Task: estimate the LDA (VWN) result for YScAl2N4 in C2/m (remark: doubtful).
Answer: electron band mass 0.33 m0

Task: estimate the LDA result for Rb2TlSbO4 in Imm2.
Answer: electron band mass 0.68 m0

Task: estimate the r2SCAN result for MgMoO4 in P2_1/c.
Answer: electron band mass 3.40 m0

Task: estimate the LDA+SOC result for Cs2MgPbS4 in I-42m.
Answer: electron band mass 0.44 m0

Task: estimate the vdW-DF-cx result for Cd2MnS3 in P6_3mc (remark: not the ground state).
Answer: electron band mass 0.13 m0

Q: What does r2SCAN give for ordered Mg0.8Zn0.2Se in I-4m2?
A: The electron band mass is 0.20 m0.

Q: What does r2SCAN give for Cu2ZnI4 in P-42m (remark: doubtful)?
A: The electron band mass is 0.26 m0.

Task: estimate the PBEsol result for Cs4AuIBrCl in P2/m (remark: doubtful).
Answer: electron band mass 0.64 m0

Q: What does TASK give for ordered Sr0.75Ca0.25O in Cmmm (remark: doubtful)?
A: The electron band mass is 0.55 m0.

Q: What does r2SCAN+SOC give for HfSnGe2O8 in Cmmm?
A: The electron band mass is 0.30 m0.

Task: estimate the r2SCAN+rVV10+SOC result for MgAu2SiSe4 in Pmn21 (remark: doubtful).
Answer: electron band mass 0.48 m0

Task: estimate the r2SCAN+D3(BJ) result for Cs3AuI2 in I4/mmm.
Answer: electron band mass 0.57 m0

Task: estimate the optPBE-vdW result for Rb4H2O2BrCl in Pm.
Answer: electron band mass 0.42 m0

Q: What does r2SCAN give for Tl2MnSnSe4 in I-42m?
A: The electron band mass is 0.40 m0.

Q: What does HLE17 give for Al6P3As2Sb in P3m1?
A: The electron band mass is 0.27 m0.

Task: estimate the PBEsol result for RbY2AgS4 in P-6m2.
Answer: electron band mass 0.68 m0

Q: What does PBEsol give for ScGe2NbO8 in I-4 (remark: doubtful)?
A: The electron band mass is 1.93 m0.

Q: What does PBEsol give for MgAs2 in I4_122?
A: The electron band mass is 0.13 m0.

Task: estimate the HISS result for MnHfBr6 in R-3.
Answer: electron band mass 1.01 m0

Task: estimate the MGGAC result for Na2ZrCl6 in R-3 (remark: doubtful).
Answer: electron band mass 3.91 m0

Task: estimate the PBEsol result for InGa2P2As in Cm.
Answer: electron band mass 0.06 m0

Q: What does WC give for KAlS2 in R-3m?
A: The electron band mass is 0.39 m0.

Task: estimate the r2SCAN result for Al2SnSe in I-42d (remark: doubtful).
Answer: electron band mass 0.11 m0

Task: estimate the TASK result for CaGa2O4 in Fd-3m.
Answer: electron band mass 0.36 m0